Formula  Case  Functional  Remark  Adsorption energy (negative if bound) [eV]
adsorbed SiH3N(CH3)2 on the Si-terminated (111) surface of C54-phase TiSi2 at a preadsorbed Si coverage of 8.8 atoms nm⁻²  A = 1.36 nm²  optB88-vdW//rev-vdW-DF2  the same calculation in rev-vdW-DF2 missed its lab check on clean surfaces  -0.90